Calculated properties

When Ru<sub>5</sub>Si<sub>3</sub>(100) (Pbam) on top of Zr<sub>2</sub>Ni(101) (I4/mcm) is calculated with r²SCAN+rVV10, the work of interfacial separation is 4.94 J m-2, the closest atomic contact across the interface is 2.14 angstrom and the contact potential difference (CPD) is 0.99 eV.
We ran r²SCAN with HSE06 band edges on the interface between TiPt<sub>8</sub> and Ge(111) (remark: this method failed its lab check) and found that its barrier height Φ<sub>Bn</sub> is 0.68 eV and its barrier height Φ<sub>Bp</sub> is -0.03 eV.
We ran r²SCAN+rVV10 with HSE06 band edges on CuGaTe<sub>2</sub>(110) (I-42d) deposited on LaOF(100) (P4/nmm) and found that its valence-band offset (film minus the substrate) is 3.40 eV and its conduction-band offset (film minus the substrate) is -1.79 eV.
We ran r2SCAN on the interface between TaRh<sub>3</sub> and GaN(000-1) and found that its interface energy E<sub>int</sub> is 1.83 J m-2.
We ran r²SCAN+rVV10 with HSE06 band edges on P63mc CdSe(11-20) on P2/c GdTaO4(010) (remark: 4f levels left out) and found that its valence-band offset (film minus the substrate) is 2.50 eV and its conduction-band offset (film minus the substrate) is -1.64 eV.
We ran r²SCAN+rVV10 with HSE06 band edges on Pnma PtSi(101) on P21/c LaTaO4(100) (remark: this method failed a lab check: a barrier's change between two metals on one substrate) and found that its barrier height Φ<sub>Bn</sub> is 2.27 eV and its barrier height Φ<sub>Bp</sub> is 2.73 eV.
We ran r²SCAN+rVV10 on the La(111)–YF<sub>3</sub>(111) interface (remark: this method failed a lab check: a work of adhesion's change between two substrates) and found that its work of separation (WoS) is 0.94 J m-2, its work of adhesion (capped at twice the metal surface energy) is 0.94 J m-2 and its contact angle θ is 84 °.
When BaTiO<sub>3</sub>(11-20) (R3m) on top of CuInS<sub>2</sub>(110) (I-42d) is calculated with r²SCAN+rVV10, the work of interfacial separation is 1.21 J m-2, the closest atomic contact across the interface is 2.24 angstrom and the interfacial dipole energy is -1.12 eV.
When I4/mmm SrO2(001) on P63/m PrBr3(10-11) is calculated with r²SCAN+rVV10 with HSE06 band edges (remark: 4f levels left out), the valence-band offset (film minus the substrate) is 1.82 eV and the conduction-band offset (film minus the substrate) is 2.22 eV.
When Sr<sub>3</sub>Sn<sub>2</sub>O<sub>7</sub>(100) (Cmcm) deposited on NaHoS<sub>2</sub>(10-14) (R-3m) is calculated with r²SCAN+rVV10 with HSE06 band edges (remark: 4f levels left out), the valence-band offset (film minus the substrate) is -2.02 eV and the conduction-band offset (film minus the substrate) is -1.00 eV.
When the interface between Sm and 4H-SiC(000-1) is calculated with r²SCAN with HSE06 band edges (remark: this method failed its lab check; 4f levels left out), the barrier height Φ<sub>Bn</sub> is 1.88 eV and the barrier height Φ<sub>Bp</sub> is 1.25 eV.
When N substituting for C at the Ti(0001)/4H-SiC(0001) interface (3.05×10¹⁴ per cm²) is calculated with HSE06 (remark: the reference site may not be converged; an idealized interface; the same calculation in r2SCAN failed its lab check on Si and Ge), the energy change on moving the dopant from bulk 4H-SiC to the interface is -0.95 eV.